DFT results

* bare W(110) surface, reaction AlEt3 → AlEt2* + Et* (AlEt3 = triethylaluminium) at a full inhibitor layer of (dimethylamino)trimethylsilane (bound by SiMe3(NMe2) → SiC5H14N* + ½ H2; 2.0 per nm²), 1.48 nm² of surface per supercell: r²SCAN+rVV10 Al–C distance of the forming or breaking bond in the activated complex 2.34 Å, Al–W distance of the forming or breaking bond in the activated complex 2.74 Å, C–W distance of the forming or breaking bond in the activated complex 2.46 Å